LaRh5P2 (Immm), (110) surface; r2SCAN; work function Φ 3.74 eV
fluorite-type PtSn2 (Fm-3m, cubic), (111) surface; LDA; work function Φ 4.37 eV
tetragonal Ca2Pt7AlP3 (I-4m2, tetragonal), (116) surface; r2SCAN; work function Φ 4.45 eV
tetragonal SrIrGa3 (I4mm, tetragonal), (100) surface; r2SCAN; work function Φ 3.58 eV
NbCoB3 (Cmcm), (010) surface, no spin; r2SCAN; work function Φ 4.96 eV
tetragonal Sc4AgIn3 (P4/mmm, tetragonal), (103) surface; r2SCAN; work function Φ 3.90 eV
CePt2Be2N (I4/mmm), (112) surface; PBEsol; work function Φ 4.15 eV
TiV3C (Pnma), (203) surface; r2SCAN; work function Φ 3.79 eV
rhombohedral Nd2InTe (R-3m, rhombohedral), (10-11) surface; r²SCAN+rVV10; work function Φ 3.07 eV
Dy3Co3Cu (Cmcm), (021) surface; r2SCAN; work function Φ 2.99 eV
tetragonal Ta5W4 (I4/mmm, tetragonal), (310) surface; r²SCAN+rVV10; work function Φ 4.07 eV
Ta3In (Pm-3n), (211) surface; r2SCAN; work function Φ 4.13 eV
monoclinic TaV5C3 (C2/m, monoclinic), (010) surface; r2SCAN; work function Φ 3.46 eV
triclinic Li3Cu8 (P-1, triclinic), (201) surface; r2SCAN; work function Φ 3.71 eV
monoclinic ScZr5N4 (C2/m, monoclinic), (401) surface; PBEsol; work function Φ 3.48 eV
cubic Hf2TcOs (Fm-3m, cubic), (331) surface; r2SCAN; work function Φ 4.03 eV
NbMo (Pm-3m), (310) surface; r2SCAN; work function Φ 3.73 eV
Zr2CSe MAX phase, (0001) surface; r²SCAN+rVV10; work function Φ 5.08 eV
Sc2TaN3 (Pnma), (010) surface; r2SCAN; work function Φ 2.10 eV
tetragonal TiTa2B2 (P4/mbm, tetragonal), (201) surface; r2SCAN; work function Φ 4.29 eV
Er2FeGa8 (P4/mmm), (101) surface; r2SCAN; work function Φ 3.87 eV
tetragonal Ti3Si2 (P4/mbm, tetragonal), (221) surface; r2SCAN; work function Φ 4.23 eV
tetragonal Er2CoAl4Ge2 (I4/mmm, tetragonal), (001) surface, no spin; r2SCAN; work function Φ 2.77 eV
niobium gallium carbide MAX phase (P63/mmc, hexagonal), (10-10) surface; r2SCAN; work function Φ 4.07 eV